Crystal; Functional; Second-order elastic constant C44 [GPa]; Second-order elastic constant C66 [GPa]
BIBO (BiB3O6); r2SCAN; 14.5; 72.7